* monoclinic HfO2, complex of a calcium-for-hafnium substitution and an yttrium-for-hafnium substitution: HSE06 hybrid DFT (remark: the host may rearrange around Ca_Hf–Y_Hf(0); the host may rearrange around Ca_Hf(0)) binding energy (positive if they attract) (between neutral defects) 0.80 eV